At the HSEsol level, Al2PAs (P3m1) shows a calculated widest DOS gap near the Fermi level EF of 2.442 eV and a calculated ε(lowest unoccupied) − ε(highest occupied) of 2.442 eV.